Computed values

We ran r2SCAN+rVV10 on a free-standing (100) slab of polar orthorhombic (Pca21) HfO<sub>2</sub> with 6 cation layers (P ∥ c, 2 × (O → 2 F) per face, 25 Å² cell) (remark: not checked against measurements) and found that its layer-averaged cation Bader charge (cation layer 1 from the surface, mean of top and bottom) is 2.74 e, its layer-averaged cation Bader charge (cation layer 2 from the surface, mean of top and bottom) is 2.66 e and its layer-averaged cation Bader charge (cation layer 3 from the surface, mean of top and bottom) is 2.66 e.

We ran r2SCAN+rVV10 on a free-standing (010) film of 6 cation layers cut from polar orthorhombic (Pca21) Hf0.5Zr0.5O2 (polar axis c, Hf and Zr in alternate planes, with 1 HF taken up on each face per 27 Å² cell) (remark: not checked against measurements) and found that its layer-averaged cation Bader charge (cation layer 1 from the surface, mean of top and bottom) is 2.64 e, its layer-averaged cation Bader charge (cation layer 2 from the surface, mean of top and bottom) is 2.66 e and its layer-averaged cation Bader charge (cation layer 3 from the surface, mean of top and bottom) is 2.67 e.

When an unsupported 3-cation-layer ZrO<sub>2</sub> (210) slab cleaved from the antipolar Pbca phase (clean slab, indexed to a 10.1 × 5.3 × 5.1 Å bulk cell) is calculated with r2SCAN+rVV10 (remark: not checked against measurements; it may have no barrier to the lower form; only metastable), the average cation Bader charge in cation layer 1 (counted from the surface with the higher vacuum level) is 2.59 e, the average cation Bader charge in cation layer 2 (counted from the surface with the higher vacuum level) is 2.63 e and the average cation Bader charge in cation layer 3 (counted from the surface with the higher vacuum level) is 2.59 e.